Simulation summary

r2SCAN, of the electrons alone, at long wavelengths gives Pb2WO5 (C2/m) a birefringence of 0.111 and a refractive index of 2.049.
r2SCAN, of the electrons alone, at long wavelengths predicts that monoclinic LaTaO₄ (lanthanum tantalum oxide) (C2/c) has a birefringence of 0.104 and a refractive index of 2.079.
r2SCAN, of the electrons alone, at long wavelengths gives rhombohedral BiAlO₃ (bismuth aluminum oxide) (R3̄) a birefringence of 0.061 and a refractive index of 1.948.
r2SCAN, of the electrons alone, at long wavelengths gives tetragonal Hf₃GeO₈ (I4̄2m) a birefringence of 0.077 and a refractive index of 2.128.
r2SCAN, of the electrons alone, at long wavelengths gives orthorhombic BaPa₂O₆ (barium protactinium oxide) (Pnma) a birefringence of 0.069 and a refractive index of 2.041.
r2SCAN, of the electrons alone, at long wavelengths gives orthorhombic AcInO₃ (actinium indium oxide) (Pnma) a birefringence of 0.018 and a refractive index of 2.095.
r2SCAN, of the electrons alone, at long wavelengths predicts that orthorhombic Hf₂ZrO₆ (hafnium zirconium oxide) (Pca2₁) has a birefringence of 0.057 and a refractive index of 2.194.
HSE06, of the electrons alone, at long wavelengths gives post-titanite CaGe₂O₅ a birefringence of 0.088 and a refractive index of 1.865.
r2SCAN, of the electrons alone, at long wavelengths gives ScAlO3 (R3c) a birefringence of 0.058 and a refractive index of 1.976.
HSE06, of the electrons alone, at long wavelengths gives tetragonal La₂MoO₆ (lanthanum molybdenum oxide) (I4̄2m) a birefringence of 0.004 and a refractive index of 1.907.
r2SCAN, of the electrons alone, at long wavelengths gives rhombohedral YBiO₃ (yttrium bismuth oxide) (R3̄) a birefringence of 0.105 and a refractive index of 2.063.
HSE06, of the electrons alone, at long wavelengths predicts that Sr3Al3TaSi2O14 (P321) has a birefringence of 0.024 and a refractive index of 1.716.
r2SCAN, of the electrons alone, at long wavelengths predicts that rhombohedral Ca₂HfZrO₆ (calcium hafnium zirconium oxide) (R3) has a birefringence of 0.117 and a refractive index of 1.938.
HSE06, of the electrons alone, at long wavelengths predicts that monoclinic MgHfTa₂O₈ (magnesium hafnium tantalum oxide) (C2/c) has a birefringence of 0.083 and a refractive index of 2.028.
HSE06, of the electrons alone, at long wavelengths predicts that trigonal SrGe₄O₉ (P321) has a birefringence of 0.001 and a refractive index of 1.753.
HSE06, of the electrons alone, at long wavelengths gives monoclinic ThHf₂O₆ (thorium hafnium oxide) (P2₁/c) a birefringence of 0.079 and a refractive index of 2.070.